Computed values

BaSi (barium monosilicide) (Cmcm, orthorhombic), (001)-oriented surface, t_film = 16.4 Å / GGA-PBEsol / surface energy: 0.60 J/m²
ordered AlSb0.75As0.25 (P-43m, cubic), neutral As self-interstitial, supercell of 32 atoms / GGA-PBEsol (remark: doubtful: the moment doesn't fit the electron count, so bands are partly filled on this k-mesh) / net spin moment of the cell: 0.856 μB / largest spin moment on one atom: 0.105 μB
ordered Mg0.5Zn0.5O (P3m1, trigonal), Cl substituting for O (site 1 of 6), x_Cl = 5.56% / r²SCAN / theoretical widest gap near the Fermi level: 1.787 eV / theoretical gap between filled and empty levels: 0.000 eV; vs lab value: Mg0.5Zn0.5O (alloy): band gap = 4.5 eV (film)
W2MoSiGe5 (C2, monoclinic) / PET-MAD-S 1.6 (machine-learned potential) / formation energy: 0.03 eV per atom
Cs3RbH4 (Pm-3m) / PBE+D3 / hole mass (harmonic mean over directions): 0.664 m_e / shear modulus (Hill average): 6.92 GPa / Young's modulus (Hill average): 16.60 GPa / highest zone-centre vibration of the computed cell: 509.7 cm⁻¹ / energy of mixing from RbH and CsH in the Fm-3m structure: 8.158 meV/atom
ordered TiSe0.5S0.5 (Imm2, orthorhombic), Nb substituting for Ti, substituted fraction x = 1/16 / PET-OMAD-S (machine-learned potential) / substitution energy: 1.04 eV
Cs2LiSbI4Br2 (Pm) / GGA-PBE (remark: doubtful: the cell and its end members may not have kept one structure) / energy of mixing from Cs2LiSbBr6 and Cs2LiSbI6 in the Amm2 structure: -2.923 meV/atom
HfNiSi2 (Pmn21, orthorhombic) / GGA-PBEsol / lattice constant a: 3.830 Å / lattice constant b: 5.616 Å / lattice constant c: 5.128 Å
SbNbO4 (Pna21, orthorhombic), neutral Nb self-interstitial, supercell of 48 atoms / GGA-PBEsol / net spin moment of the cell: 1 μB / largest spin moment on one atom: 0.202 μB
α-cristobalite silicon(IV) oxide (P43212, tetragonal), (001)-oriented surface, t_film = 5.2 Å / HSE06@PBE / ionization energy: 8.99 eV; vs lab value: SiO2 (amorphous): ionisation energy = 9.4 eV
ordered InSe0.5S0.5 (P-3m1, trigonal) / MACE-MPA-0+D3(BJ) (machine-learned potential) / formation energy: -0.55 eV per atom
NiAg3Cu4 (Cm, monoclinic) / GGA-PBEsol / magnetic moment: 0.01 μB per atom
ordered GaAs0.25P0.75 (P-43m, cubic) / MACE-MPA-0 (machine-learned potential) / volume: 21.5 Å³ per atom
wurtzite AlP (P63mc), neutral Al interstitial, 36-atom cell, Al-rich / r²SCAN / formation energy: 3.83 eV
Ti4CN3 (P4/mmm) / GGA-PBEsol (remark: without LO-TO splitting) / highest zone-center phonon: 635 cm⁻¹
ordered YTa0.5Nb0.5O4 (P2, monoclinic) / HSE06@PBE / theoretical band gap: 5.56 eV